{"formula": "reaction Rh(cod)* → Rh* + cod* on Rh(211)", "case": "cod: 1,5-cyclooctadiene", "xc": "rev-vdW-DF2", "remark": "DFT didn't follow the whole path", "Rh-C bond length in the transition state (breaking bond) [Å]": 3.45, "modulus of the imaginary harmonic frequency of the transition structure on a rigid slab [cm⁻¹]": 52, "Bader charge on the adsorbate in the transition state (net) [e]": -0.19, "zero-point energy correction to the forward activation energy [eV]": -0.10}